[RPBE//rev-vdW-DF2] H loss from adsorbed SiH2Cl2 to give SiHCl2* and H* on the Co/Si termination of CoSi(100) after preadsorption of 8.5 Cl atoms nm⁻², 1.17 nm² cell (remark: the surface itself rearranges; getting through the layer probably has a higher barrier; it binds differently on the clean surface; the top lies below the separated reactants or products): change in apparent activation energy relative to the clean surface, both measured from the gas phase = 2.52 eV
[r²SCAN+rVV10//rev-vdW-DF2] the reaction Ru(CH2CHCHCH2)* → Ru(CH2CHCHCH)* + H* on Ru(0001) precovered with 11.8 O per nm², 1.02 nm² cell (remark: the same calculation in rev-vdW-DF2 missed its lab check on clean surfaces' barriers; the barrier may be too high, as the path starts above the reactants' lowest state; it binds differently on the clean surface): change in apparent activation energy relative to the clean surface, both measured from the gas phase = 1.81 eV
[optB88-vdW//rev-vdW-DF2] bond-breaking step MoOCl4* → MoOCl3* + chlorine adatom on molybdenum (110) with a preadsorbed C2H5 density of 3.6 nm⁻², 1.12 nm² cell (remark: the same calculation in rev-vdW-DF2 missed its lab check on clean surfaces' barriers; the layer rearranges into a higher form than its reference, and a lower one may exist; the clean surface's value is doubtful): change in apparent activation energy relative to the clean surface, both measured from the gas phase = 0.33 eV
[rev-vdW-DF2] reaction Rh(C2H4)2(Cp)* → Rh(C2H4)(Cp)* + C2H4* on Rh(111) precovered with 10.2 O per nm², 1.57 nm² cell (remark: this method missed its lab check on clean surfaces' barriers; it binds differently on the clean surface): change in apparent activation energy relative to the clean surface, both measured from the gas phase = -0.87 eV
[optB88-vdW//rev-vdW-DF2] the reaction Al(CH3)3* → Al(CH3)2* + CH3* on Al-terminated θ-CuAl2(001) precovered with 5.5 Cl per nm², 1.46 nm² cell (remark: the same calculation in rev-vdW-DF2 missed its lab check on clean surfaces' barriers; the surface itself rearranges; the layer rearranges into a higher form than its reference, and a lower one may exist; it binds differently on the clean surface): change in apparent activation energy relative to the clean surface, both measured from the gas phase = 0.32 eV
[rev-vdW-DF2] Cl transfer to the surface (MoOCl4* → MoOCl3* + Cl*) on the Si-terminated (112) slab of tetragonal MoSi2 with a preadsorbed Mo layer of 19.4 atoms nm⁻², 1.24 nm² cell (remark: this method missed its lab check on clean surfaces' barriers; the saddle has no imaginary mode on a rigid slab; an earlier saddle may be higher; the clean surface's value is doubtful): change in apparent activation energy relative to the clean surface, both measured from the gas phase = -4.98 eV
[rev-vdW-DF2] reaction Ti(cyclo[CCHCHCHCH])* → Ti* + cyclo[CCHCHCHCH]* on Si-terminated C54-TiSi2(111) precovered with 2.2 Ti(Cp) per nm², 1.82 nm² cell (remark: this method missed its lab check on clean surfaces' barriers; only an estimate, as no saddle converged; the clean surface's cell may differ in width): change in apparent activation energy relative to the clean surface, both measured from the gas phase = 0.45 eV
[optB88-vdW//rev-vdW-DF2] splitting of adsorbed SiH2I2 into adsorbed SiHI2 and one hydrogen adatom on Si-terminated CoSi2(111) with silicon predeposited at an areal density of 16.1 atoms/nm², 1.12 nm² cell (remark: the same calculation in rev-vdW-DF2 missed its lab check on clean surfaces' barriers; the clean surface's value is doubtful; it binds differently on the clean surface): change in apparent activation energy relative to the clean surface, both measured from the gas phase = 0.22 eV
[RPBE//rev-vdW-DF2] the reaction Ir(EtCp)(chd)* → Ir(cyclo[C(CHCH3)CHCHCHCH])(chd)* + H* on Ir(111) precovered with 5.0 O per nm², 1.61 nm² cell, chd: 1,3-cyclohexadiene: change in apparent activation energy relative to the clean surface, both measured from the gas phase = 0.04 eV
[rev-vdW-DF2] reaction Ni(CO)4* → Ni(CO)3* + CO* on Al/Ni-terminated NiAl(110) precovered with 4.3 CO per nm², 0.94 nm² cell (remark: this method missed its lab check on clean surfaces' barriers): change in apparent activation energy relative to the clean surface, both measured from the gas phase = 0.04 eV